Relaxed structures from a DFT study of the reaction PH2* → PH* + H* (decomposition of an adsorbed fragment; the group's H moves to a surface C atom that is two bonds from its site) at two neighbouring top atoms (C-PH2 and bare C) on otherwise H-covered diamond(111)

They can include metastable forms, forms that only their symmetry keeps from distorting, and reference structures, such as a clean host or a free molecule. Many lattices were held, and may come from another functional. Learned potentials proposed many of the starting structures, and made any amorphous part.

A slab (96 C, 32 H and 1 P atoms, net moment 1 μB), relaxed in r2SCAN+rVV10 with the first 48 atoms held:
129
Lattice="10.0618 0 0 -5.0309 8.7138 0 0 0 20" pbc="T T F"
H 1.258 0.726 6
H 3.773 0.726 6
H 6.289 0.726 6
H 8.804 0.726 6
H 0 2.905 6
H 2.515 2.905 6
H 5.031 2.905 6
H 7.546 2.905 6
H -1.258 5.083 6
H 1.258 5.083 6
H 3.773 5.083 6
H 6.289 5.083 6
H -2.515 7.261 6
H 0 7.261 6
H 2.515 7.261 6
H 5.031 7.261 6
C 1.258 0.726 7.08
C 3.773 0.726 7.08
C 6.289 0.726 7.08
C 8.804 0.726 7.08
C 0 2.905 7.08
C 2.515 2.905 7.08
C 5.031 2.905 7.08
C 7.546 2.905 7.08
C -1.258 5.083 7.08
C 1.258 5.083 7.08
C 3.773 5.083 7.08
C 6.289 5.083 7.08
C -2.515 7.261 7.08
C 0 7.261 7.08
C 2.515 7.261 7.08
C 5.031 7.261 7.08
C 0 0 7.593
C 2.515 0 7.593
C 5.031 0 7.593
C 7.546 0 7.593
C -1.258 2.179 7.593
C 1.258 2.179 7.593
C 3.773 2.179 7.593
C 6.289 2.179 7.593
C -2.515 4.357 7.593
C 0 4.357 7.593
C 2.515 4.357 7.593
C 5.031 4.357 7.593
C -3.773 6.535 7.593
C -1.258 6.535 7.593
C 1.258 6.535 7.593
C 3.773 6.535 7.593
C 2.516 0 9.137
C 5.031 0 9.133
C 7.547 0 9.134
C 10.061 0 9.135
C -1.259 2.179 9.133
C 1.259 2.18 9.14
C 3.775 2.18 9.137
C 6.289 2.179 9.133
C -2.515 4.358 9.132
C 0.001 4.356 9.137
C 2.515 4.356 9.14
C 5.03 4.357 9.138
C -1.258 6.535 9.132
C 1.258 6.535 9.133
C 3.773 6.535 9.135
C 6.288 6.533 9.133
C -0.003 1.454 9.642
C 2.519 1.457 9.648
C 5.032 1.452 9.647
C 7.547 1.452 9.647
C -1.258 3.632 9.645
C 6.29 3.632 9.645
C -2.516 5.809 9.646
C -0.001 5.81 9.644
C 2.516 5.809 9.648
C 5.031 5.809 9.649
C -3.774 7.984 9.641
C -1.257 7.987 9.645
C 1.258 7.988 9.647
C 3.773 7.987 9.649
C 1.262 3.629 9.66
C 3.769 3.629 9.657
C 2.514 1.448 11.22
C 0.001 1.451 11.208
C 5.033 1.452 11.192
C 7.548 1.452 11.195
C -1.26 3.631 11.188
C 1.254 3.632 11.224
C 3.775 3.63 11.216
C 6.292 3.632 11.189
C -2.516 5.81 11.194
C -0.002 5.812 11.188
C 2.515 5.811 11.195
C 5.032 5.811 11.197
C -3.774 7.99 11.206
C -1.257 7.985 11.191
C 1.258 7.988 11.194
C 3.773 7.988 11.199
C 1.256 0.722 11.583
C 3.78 0.717 11.684
C 6.29 0.726 11.681
C 8.803 0.724 11.689
C -0.01 2.908 11.688
C 2.513 2.903 11.745
C 5.042 2.904 11.681
C 7.547 2.906 11.679
C -1.258 5.084 11.678
C 1.253 5.094 11.682
C 3.775 5.087 11.688
C 6.29 5.083 11.682
C -2.512 7.262 11.685
C 0 7.261 11.678
C 2.515 7.262 11.683
C 5.029 7.262 11.689
H 3.803 0.691 12.787
H 6.287 0.727 12.788
H 8.8 0.723 12.794
H -0.045 2.909 12.788
H 5.067 2.901 12.782
H 7.548 2.91 12.785
H -1.254 5.081 12.784
H 1.238 5.133 12.782
H 3.781 5.102 12.795
H 6.291 5.079 12.788
H -2.508 7.261 12.79
H -0.003 7.259 12.785
H 2.513 7.262 12.79
H 5.028 7.261 12.795
P 2.612 2.804 13.666
H 1.803 1.638 13.775
H 1.543 3.664 14.017

A slab (96 C, 32 H and 1 P atoms, net moment 1 μB), relaxed in r2SCAN+rVV10 with the first 48 atoms held:
129
Lattice="10.0618 0 0 -5.0309 8.7138 0 0 0 20" pbc="T T F"
H 1.258 0.726 6
H 3.773 0.726 6
H 6.289 0.726 6
H 8.804 0.726 6
H 0 2.905 6
H 2.515 2.905 6
H 5.031 2.905 6
H 7.546 2.905 6
H -1.258 5.083 6
H 1.258 5.083 6
H 3.773 5.083 6
H 6.289 5.083 6
H -2.515 7.261 6
H 0 7.261 6
H 2.515 7.261 6
H 5.031 7.261 6
C 1.258 0.726 7.08
C 3.773 0.726 7.08
C 6.289 0.726 7.08
C 8.804 0.726 7.08
C 0 2.905 7.08
C 2.515 2.905 7.08
C 5.031 2.905 7.08
C 7.546 2.905 7.08
C -1.258 5.083 7.08
C 1.258 5.083 7.08
C 3.773 5.083 7.08
C 6.289 5.083 7.08
C -2.515 7.261 7.08
C 0 7.261 7.08
C 2.515 7.261 7.08
C 5.031 7.261 7.08
C 0 0 7.593
C 2.515 0 7.593
C 5.031 0 7.593
C 7.546 0 7.593
C -1.258 2.179 7.593
C 1.258 2.179 7.593
C 3.773 2.179 7.593
C 6.289 2.179 7.593
C -2.515 4.357 7.593
C 0 4.357 7.593
C 2.515 4.357 7.593
C 5.031 4.357 7.593
C -3.773 6.535 7.593
C -1.258 6.535 7.593
C 1.258 6.535 7.593
C 3.773 6.535 7.593
C 0 0 9.134
C 2.515 0.001 9.136
C 5.031 0 9.133
C 7.547 0 9.134
C -1.258 2.179 9.133
C 1.259 2.179 9.139
C 3.773 2.179 9.138
C 6.289 2.179 9.133
C -2.516 4.358 9.131
C 0.001 4.357 9.137
C 2.515 4.356 9.14
C 5.03 4.357 9.137
C -3.773 6.536 9.133
C -1.258 6.536 9.131
C 1.258 6.535 9.133
C 3.773 6.535 9.134
C 0 1.452 9.647
C 5.031 1.452 9.647
C 7.546 1.452 9.646
C -1.259 3.632 9.643
C 6.289 3.631 9.644
C -2.516 5.81 9.645
C -0.001 5.81 9.645
C 2.516 5.809 9.648
C 5.031 5.81 9.647
C -3.773 7.988 9.647
C -1.258 7.987 9.644
C 1.258 7.988 9.646
C 3.773 7.988 9.648
C 2.516 1.457 9.655
C 1.261 3.629 9.659
C 3.77 3.629 9.656
C 2.516 1.449 11.211
C -0.002 1.452 11.194
C 5.033 1.451 11.192
C 7.546 1.453 11.194
C -1.261 3.632 11.186
C 1.254 3.633 11.222
C 3.776 3.632 11.213
C 6.291 3.632 11.189
C -2.516 5.809 11.193
C -0.002 5.812 11.189
C 2.515 5.811 11.195
C 5.032 5.811 11.194
C -3.774 7.986 11.194
C -1.257 7.986 11.188
C 1.258 7.988 11.194
C 3.773 7.988 11.196
C 1.255 0.721 11.682
C 3.778 0.718 11.68
C 6.289 0.726 11.681
C 8.803 0.726 11.682
C -0.012 2.904 11.68
C 2.514 2.906 11.744
C 5.041 2.904 11.681
C 7.546 2.906 11.677
C -1.258 5.083 11.677
C 1.253 5.093 11.684
C 3.776 5.089 11.684
C 6.289 5.083 11.68
C -2.515 7.261 11.679
C -0.001 7.262 11.678
C 2.515 7.263 11.683
C 5.031 7.261 11.682
H 1.25 0.713 12.79
H 3.79 0.698 12.784
H 6.287 0.727 12.787
H 8.805 0.727 12.789
H -0.051 2.897 12.781
H 5.067 2.903 12.784
H 7.548 2.91 12.783
H -1.255 5.08 12.783
H 1.245 5.125 12.786
H 3.778 5.099 12.792
H 6.289 5.08 12.786
H -2.512 7.261 12.785
H -0.004 7.261 12.784
H 2.514 7.262 12.789
H 5.033 7.261 12.789
P 2.635 2.846 13.655
H 1.401 3.478 13.964
